nucleophilic cleavage of the Si–Si bond by HO₂⁻(aq) (O–O intact) in the silicon model cluster SiH(SiH₃)₂-SiH₃, 3 further explicit waters, etchant at 1 mol/L, an alternative to the lowest path found, associative path | LC-ωPBE-D3(BJ)/SMD//B3LYP-D4 (remark: this method missed its lab check) | Gibbs energy barrier at 25 °C (largest rise from the reactants or any minimum reached first) 101.7 kJ/mol
the aqueous oxidation of the Si-Si bond of Si(SiH3)(CH3)(OH)-SiH3 (a cluster model of silicon with carbon) by HO2⁻, 3 further explicit waters, etchant at 1 mol/L, multistep oxidation | ωB97M-V/C-PCM//B3LYP-D4 (remark: this method missed its lab check) | Gibbs energy barrier at 25 °C (largest rise from the reactants or any minimum reached first) 37.7 kJ/mol | log10 of the Eyring rate per bond in s⁻¹ (25 °C, 1 mol/L of etchant) 6.2
Si-C bond breaking by F⁻(aq) in SiCN modeled as a Si(NH₂)₃-CH₂SiH₃ cluster, 3 further explicit waters, etchant at 1 mol/L, associative path | LC-ωPBE-D3(BJ)/SMD//B3LYP-D4 (remark: this method missed its lab check) | Gibbs energy barrier at 25 °C (largest rise from the reactants or any minimum reached first) 162.6 kJ/mol | log10 of the Eyring rate per bond in s⁻¹ (25 °C, 1 mol/L of etchant) -15.7
Si(OH)₃-GeH₃ + H₂O₂ reaction in water (Si–Ge bond oxidation, cluster model of SiGe), 3 further explicit waters, etchant at 1 mol/L, an alternative to the lowest path found, multistep oxidation | PBE0-D3(BJ)/SMD//B3LYP-D4 (remark: this method missed its lab check; ωB97M-V's barriers for Ge and SiGe are far above those from measured etch rates) | Gibbs energy barrier at 25 °C (largest rise from the reactants or any minimum reached first) 80.9 kJ/mol
the aqueous cleavage of the Si-Br bond of Si(SiH3)3-Br (a cluster model of silicon after a halogen's etch) by water, 3 further explicit waters, in pure water, associative path | ωB97M-V/SMD//B3LYP-D4 (remark: this method missed its lab check; rough, as its top isn't a saddle) | Gibbs energy barrier at 25 °C (largest rise from the reactants or any minimum reached first) 22.1 kJ/mol | log10 of the Eyring rate per bond in s⁻¹ (25 °C, in pure water) 8.9
Ge-H cleavage reaction between the OH⁻ anion and SiGe in aqueous media (cluster model: GeH(SiH₃)(OH)-H), 3 further explicit waters, etchant at 1 mol/L, an alternative to the lowest path found, associative path | PBE0-D3(BJ)/SMD//B3LYP-D4 (remark: this method missed its lab check; ωB97M-V's barriers for Ge and SiGe are far above those from measured etch rates) | Gibbs energy barrier at 25 °C (largest rise from the reactants or any minimum reached first) 103.6 kJ/mol
attack of HF(aq) that breaks the Si–N bond of Si(NH₂)₃-NHSi(OH)₃ (a cluster representing silicon nitride), 3 further explicit waters, etchant at 1 mol/L, associative path | LC-ωPBE-D3(BJ)/SMD//B3LYP-D4 (remark: this method missed its lab check; probably overstates the barrier, as another protonated group would leave first; ωB97M-V's Si-N barriers are far below those from measured etch rates) | Gibbs energy barrier at 25 °C (largest rise from the reactants or any minimum reached first) 36.4 kJ/mol | log10 of the Eyring rate per bond in s⁻¹ (25 °C, 1 mol/L of etchant) 6.4
attack of HF(aq) that breaks the Si–N bond of Si(OH)₃-N(SiH₃)₂ (a cluster representing silicon nitride), 3 further explicit waters, etchant at 1 mol/L, associative path | LC-ωPBE-D3(BJ)/SMD//B3LYP-D4 (remark: this method missed its lab check; ωB97M-V's Si-N barriers are far below those from measured etch rates) | Gibbs energy barrier at 25 °C (largest rise from the reactants or any minimum reached first) 62.5 kJ/mol | log10 of the Eyring rate per bond in s⁻¹ (25 °C, 1 mol/L of etchant) 1.9
breaking of the silicon-silicon bond in SiHF₂-SiH₃ (a molecular model of silicon) by liquid water, 3 further explicit waters, in pure water, associative path | LC-ωPBE-D3(BJ)/SMD//B3LYP-D4 (remark: this method missed its lab check) | Gibbs energy barrier at 25 °C (largest rise from the reactants or any minimum reached first) 96.0 kJ/mol | log10 of the Eyring rate per bond in s⁻¹ (25 °C, in pure water) -4.0
water attack on the SiN_x model cluster Si(NH₂)₂(OH)-NH₂ in the aqueous phase with rupture of the Si–N bond, 3 further explicit waters, in pure water, associative path | r²SCAN-D4/SMD//B3LYP-D4 (remark: this method missed its lab check; ωB97M-V's Si-N barriers are far below those from measured etch rates) | Gibbs energy barrier at 25 °C (largest rise from the reactants or any minimum reached first) 39.0 kJ/mol | log10 of the Eyring rate per bond in s⁻¹ (25 °C, in pure water) 6.0
aqueous oxidation of the Si-C bond of Si(OH)3-CH2SiH3 (a cluster model of SiC or SiCO) by H2O2 with F⁻, 3 further explicit waters, etchant at 1 mol/L, its parts already together, multistep oxidation | ωB97M-V/C-PCM//B3LYP-D4 (remark: this method missed its lab check) | Gibbs energy barrier at 25 °C (largest rise from the reactants or any minimum reached first) 155.4 kJ/mol | log10 of the Eyring rate per bond in s⁻¹ (25 °C, 1 mol/L of preassociated etchant) -14.4
aqueous cleavage of the Si-O bond of Si(C3H7)(OH)2-OSiH3 (a cluster model of a low-k film or a silane's monolayer) by acid hydrolysis with H3O⁺, 3 further explicit waters, etchant at 1 mol/L, associative path | LC-ωPBE-D3(BJ)/SMD//B3LYP-D4 (remark: this method missed its lab check; probably too high, as the hydronium must stay beside the bond) | Gibbs energy barrier at 25 °C (largest rise from the reactants or any minimum reached first) 91.1 kJ/mol | log10 of the Eyring rate per bond in s⁻¹ (25 °C, 1 mol/L of etchant) -3.2
the aqueous cleavage of the Ge-H bond of GeH(GeH3)2-H (a cluster model of germanium) by OH⁻ with N(CH3)4⁺, 3 further explicit waters, etchant at 1 mol/L, its parts already together, direct path with no adduct | LC-ωPBE-D3(BJ)/SMD//B3LYP-D4 (remark: this method missed its lab check; rough, as its top isn't a saddle; ωB97M-V's barriers for Ge and SiGe are far above those from measured etch rates) | Gibbs energy barrier at 25 °C (largest rise from the reactants or any minimum reached first) 114.6 kJ/mol | log10 of the Eyring rate per bond in s⁻¹ (25 °C, 1 mol/L of preassociated etchant) -7.3
aqueous cleavage of the Si-N bond of Si(SiH3)(NH2)2-NHSiH3 (a cluster model of silicon-rich nitride) by H3PO4, 3 further explicit waters, etchant at 1 mol/L, associative path | ωB97M-V/C-PCM//B3LYP-D4 (remark: this method missed its lab check; probably overstates the barrier, as another protonated group would leave first; ωB97M-V's Si-N barriers are far below those from measured etch rates) | Gibbs energy barrier at 25 °C (largest rise from the reactants or any minimum reached first) 78.7 kJ/mol | log10 of the Eyring rate per bond in s⁻¹ (25 °C, 1 mol/L of etchant) -1.0
reaction of HF with Si(OSiH₃)₂(OH)–OH (model compound for SiO₂) that cleaves the Si–O linkage in aqueous solution, 3 further explicit waters, etchant at 1 mol/L, an alternative to the lowest path found, associative path | DLPNO-CCSD(T)/CBS//B3LYP-D4 plus ωB97M-V/SMD solvation (remark: this method missed its lab check) | Gibbs energy barrier at 25 °C (largest rise from the reactants or any minimum reached first) 74.2 kJ/mol
reaction of H₃PO₄ with GeCl(OH)₂–OGeH₃ (model compound for GeO₂) that cleaves the Ge–O linkage in aqueous solution, 3 further explicit waters, etchant at 1 mol/L, associative path | PBE0-D3(BJ)/SMD//B3LYP-D4 (remark: this method missed its lab check; rough, as its top isn't a saddle) | Gibbs energy barrier at 25 °C (largest rise from the reactants or any minimum reached first) 30.5 kJ/mol | log10 of the Eyring rate per bond in s⁻¹ (25 °C, 1 mol/L of etchant) 7.5
Si–O bond scission in Si(CH₃)₂(OH)–OSiH₃ (low-k SiCOH cluster model) by HF together with H₃O⁺ in water, 3 further explicit waters, etchant at 1 mol/L, its parts already together, direct path with no adduct | r²SCAN-D4/SMD//B3LYP-D4 (remark: this method missed its lab check) | Gibbs energy barrier at 25 °C (largest rise from the reactants or any minimum reached first) 79.8 kJ/mol | log10 of the Eyring rate per bond in s⁻¹ (25 °C, 1 mol/L of preassociated etchant) -1.2
H₂O₂-induced Ge–Si bond oxidation with F⁻ participation in aqueous medium for a cluster mimicking SiGe (GeH₂(SiH₃)-SiH₃), 3 further explicit waters, etchant at 1 mol/L, its parts already together, multistep oxidation | ωB97M-V/SMD//B3LYP-D4 (remark: this method missed its lab check; ωB97M-V's barriers for Ge and SiGe are far above those from measured etch rates) | Gibbs energy barrier at 25 °C (largest rise from the reactants or any minimum reached first) 95.2 kJ/mol | log10 of the Eyring rate per bond in s⁻¹ (25 °C, 1 mol/L of preassociated etchant) -3.9
aqueous oxidation of the Si-Si bond of Si(SiH3)F2-SiH3 (a cluster model of silicon) by H2O2 with H3O⁺, 3 further explicit waters, etchant at 1 mol/L, its parts already together, multistep oxidation | PBE0-D3(BJ)/SMD//B3LYP-D4 (remark: this method missed its lab check) | Gibbs energy barrier at 25 °C (largest rise from the reactants or any minimum reached first) 71.3 kJ/mol | log10 of the Eyring rate per bond in s⁻¹ (25 °C, 1 mol/L of preassociated etchant) 0.3
Ge–H bond-breaking reaction between the OH⁻ anion and the Ge model cluster GeH(GeH₃)₂-H with water as solvent, 1 further explicit water, etchant at 1 mol/L, direct path with no adduct | ωB97M-V/C-PCM//B3LYP-D4 (remark: this method missed its lab check; with so few waters the separated reactants lie too high, so the etchant seems too reactive; ωB97M-V's barriers for Ge and SiGe are far above those from measured etch rates) | Gibbs energy barrier at 25 °C (largest rise from the reactants or any minimum reached first) 87.6 kJ/mol | log10 of the Eyring rate per bond in s⁻¹ (25 °C, 1 mol/L of etchant) -2.6
the aqueous cleavage of the Si-N bond of Si(NHSiH3)2F-NHSiH3 (a cluster model of silicon nitride) by HF2⁻ with NH4⁺, 3 further explicit waters, etchant at 1 mol/L, its parts already together, associative path | PBE0-D3(BJ)/SMD//B3LYP-D4 (remark: this method missed its lab check; ωB97M-V's Si-N barriers are far below those from measured etch rates) | Gibbs energy barrier at 25 °C (largest rise from the reactants or any minimum reached first) 50.8 kJ/mol | log10 of the Eyring rate per bond in s⁻¹ (25 °C, 1 mol/L of preassociated etchant) 3.9
Ge–Ge bond scission by HF₂⁻ in water for the germanium model cluster Ge(GeH₃)(OH)₂–GeH₃, 3 further explicit waters, etchant at 1 mol/L, associative path | r²SCAN-D4/SMD//B3LYP-D4 (remark: this method missed its lab check; a lower path may exist; ωB97M-V's barriers for Ge and SiGe are far above those from measured etch rates) | Gibbs energy barrier at 25 °C (largest rise from the reactants or any minimum reached first) 125.0 kJ/mol | log10 of the Eyring rate per bond in s⁻¹ (25 °C, 1 mol/L of etchant) -9.1
F⁻-induced Si–C bond scission in Si(OSiH₃)(OH)₂–CH₃ (low-k SiCOH cluster model) in aqueous solution, 3 further explicit waters, etchant at 1 mol/L, associative path | LC-ωPBE-D3(BJ)/SMD//B3LYP-D4 (remark: this method missed its lab check) | Gibbs energy barrier at 25 °C (largest rise from the reactants or any minimum reached first) 179.7 kJ/mol | log10 of the Eyring rate per bond in s⁻¹ (25 °C, 1 mol/L of etchant) -18.7
the aqueous cleavage of the Si-H bond of Si(OSiH3)3-H (a cluster model of silicon's native oxide) by HCl, 3 further explicit waters, etchant at 1 mol/L, its parts already together, direct path with no adduct | r²SCAN-D4/SMD//B3LYP-D4 (remark: this method missed its lab check) | Gibbs energy barrier at 25 °C (largest rise from the reactants or any minimum reached first) 122.7 kJ/mol | log10 of the Eyring rate per bond in s⁻¹ (25 °C, 1 mol/L of preassociated etchant) -8.7
Si–Si bond-breaking reaction between water and SiH₂(OH)-Si(SiH₃)(GeH₃)₂ (a cluster representing SiGe) under aqueous conditions, 3 further explicit waters, in pure water, an alternative to the lowest path found, associative path | r²SCAN-D4/SMD//B3LYP-D4 (remark: this method missed its lab check) | Gibbs energy barrier at 25 °C (largest rise from the reactants or any minimum reached first) 77.3 kJ/mol
H₃PO₄-promoted Si–O hydrolysis in water of Si(CH₃)₃-OSiH₃ (a cluster model of low-k organosilicate glass), 3 further explicit waters, etchant at 1 mol/L, direct path with no adduct | r²SCAN-D4/SMD//B3LYP-D4 (remark: this method missed its lab check) | Gibbs energy barrier at 25 °C (largest rise from the reactants or any minimum reached first) 101.8 kJ/mol | log10 of the Eyring rate per bond in s⁻¹ (25 °C, 1 mol/L of etchant) -5.0
Si-Si bond cleavage in SiH₂F-SiH₃ (a cluster model of silicon) by OH⁻ in aqueous solution, 3 further explicit waters, etchant at 1 mol/L, associative path | r²SCAN-D4/SMD//B3LYP-D4 (remark: this method missed its lab check; rough, as its top isn't a saddle) | Gibbs energy barrier at 25 °C (largest rise from the reactants or any minimum reached first) 35.1 kJ/mol | log10 of the Eyring rate per bond in s⁻¹ (25 °C, 1 mol/L of etchant) 6.6
the aqueous cleavage of the Si-N bond of Si(NHSiH3)2(NH2)-NHSiH3 (a cluster model of silicon nitride) by HF with H3O⁺, 3 further explicit waters, etchant at 1 mol/L, its parts already together, associative path | r²SCAN-D4/SMD//B3LYP-D4 (remark: this method missed its lab check; probably overstates the barrier, as another protonated group would leave first; ωB97M-V's Si-N barriers are far below those from measured etch rates) | Gibbs energy barrier at 25 °C (largest rise from the reactants or any minimum reached first) 33.1 kJ/mol | log10 of the Eyring rate per bond in s⁻¹ (25 °C, 1 mol/L of preassociated etchant) 7.0
wet-etch step in which F⁻(aq) cleaves the Si-Si bond of SiH₂(OH)-Si(SiH₃)₂GeH₃ (cluster model of SiGe), 3 further explicit waters, etchant at 1 mol/L, associative path | LC-ωPBE-D3(BJ)/SMD//B3LYP-D4 (remark: this method missed its lab check) | Gibbs energy barrier at 25 °C (largest rise from the reactants or any minimum reached first) 48.5 kJ/mol | log10 of the Eyring rate per bond in s⁻¹ (25 °C, 1 mol/L of etchant) 4.3
breaking of the Si-C bond in a cluster model of SiC or SiCO, Si(CH₂SiH₃)₂(OH)-CH₂SiH₃, through acid hydrolysis with H₃O⁺ in water, 3 further explicit waters, etchant at 1 mol/L, dissociative path | ωB97M-V/C-PCM//B3LYP-D4 (remark: this method missed its lab check; probably too high, as the hydronium must stay beside the bond) | Gibbs energy barrier at 25 °C (largest rise from the reactants or any minimum reached first) 154.0 kJ/mol | log10 of the Eyring rate per bond in s⁻¹ (25 °C, 1 mol/L of etchant) -14.2
aqueous reaction Si(NHSiH₃)₂(OH)-NHSiH₃ + OH⁻ (Si–N scission, SiN_x cluster model), 3 further explicit waters, etchant at 1 mol/L, an alternative to the lowest path found, associative path | DLPNO-CCSD(T)/CBS//B3LYP-D4 plus ωB97M-V/SMD solvation (remark: this method missed its lab check; ωB97M-V's Si-N barriers are far below those from measured etch rates) | Gibbs energy barrier at 25 °C (largest rise from the reactants or any minimum reached first) 65.0 kJ/mol
aqueous reaction between the OH⁻ anion and SiH(SiH₃)₂-H (a cluster analogue of silicon) that breaks the Si–H bond, 2 further explicit waters, etchant at 1 mol/L, associative path | LC-ωPBE-D3(BJ)/SMD//B3LYP-D4 (remark: this method missed its lab check; rough, as its top isn't a saddle) | Gibbs energy barrier at 25 °C (largest rise from the reactants or any minimum reached first) 69.5 kJ/mol | log10 of the Eyring rate per bond in s⁻¹ (25 °C, 1 mol/L of etchant) 0.6